InGaTe₃ [P2₁/c] by r2SCAN+rVV10 -> EFG V_zz (In) 4.92 ×10²¹ V/m², asymmetry parameter of the electric field gradient at In 0.99, modulus of the indium nuclear quadrupole coupling e²Qq/h 91.8 MHz, highest-frequency In NQR line 14.0 MHz, EFG V_zz (Ga) 2.64 ×10²¹ V/m², asymmetry parameter of the electric field gradient at Ga 0.50
Ba₂CaAu₄Ge₃ [P4̄m2] by DFT (r2SCAN) -> density of states at the Fermi energy 0.42 per eV per atom
SrGaF6 [R-3m] by DFT (r2SCAN) -> ħω_p 1.13 eV, root mean square (RMS) electron velocity on the Fermi surface 1.02 ×10⁵ m/s, interconnect figure of merit ρλ 45.3 ×10⁻¹⁶ Ω m², minimum unscreened plasma frequency 0.32 eV, max. plasma freq. 1.37 eV, resistivity–mean free path product along the best axis 31.4 ×10⁻¹⁶ Ω m²
La₁₂MgIn₃ [P4/mmm] by DFT (r2SCAN) -> EFG V_zz (Mg) 0.08 ×10²¹ V/m², asymmetry parameter of the electric field gradient at Mg 0.00, modulus of the magnesium nuclear quadrupole coupling e²Qq/h 0.370 MHz, highest-frequency Mg NQR line 0.111 MHz
MgAl2S4 [R-3m] by r2SCAN+rVV10 -> modulus of the aluminum nuclear quadrupole coupling e²Qq/h 9.21 MHz, highest-frequency Al NQR line 2.76 MHz
CsAgCu2Cl4 [I222] by r2SCAN+rVV10 -> distance between the nearest copper and chlorine atoms 2.12 Å, distance between the nearest silver and chlorine atoms 2.60 Å, distance between the nearest cesium and chlorine atoms 3.44 Å
RbOsO₃ [P6₃/mmc] by DFT (r2SCAN) -> average electron effective mass 0.82 m_0
AlRhO3 [P63/mmc] by r2SCAN shifted to the HSE06 gap -> n_∞ 2.22, clamped-ion dielectric permittivity ε(∞) 4.94, n(589 nm) 2.30, static electronic birefringence 0.236, Δn at 589 nm 0.271, Abbe's number 20
Y₂RhAs [Amm2] by DFT (r2SCAN) (remark: metallic, and in good metals electrons carry most of the heat) -> B/G 2.07, longitudinal speed of sound 4.92 km s⁻¹, transverse speed of sound 2.67 km s⁻¹, average acoustic velocity 2.98 km s⁻¹, characteristic Debye temperature Θ 317 K, minimum phonon thermal conductivity 0.73 W/m·K
Rh₃IrSn₄ [Pm] by DFT (r2SCAN) -> average net Bader charge per Rh atom -0.67 e, average net Bader charge per Ir atom -0.99 e, average net Bader charge per Sn atom 0.75 e
Mg₃HfPt₄ [Pmma] by DFT (r2SCAN) -> density of states at the Fermi level with spin-orbit coupling 0.24 per eV per atom, SOC-corrected cohesive energy 4.94 eV/atom
Pb(VO)₂(PO₄)₂ [P2₁/c] by hybrid DFT (HSE06) -> calculated E_gap 3.76 eV